Calculated properties

monoclinic Y6Ga6Se2S (C2/m) was studied in LDA (remark: doubtful: it includes the strain energy of another functional's geometry), where its mixing energy relative to Y2Ga2Se and Y2Ga2S in the R-3m structure equals 3.941 meV/atom.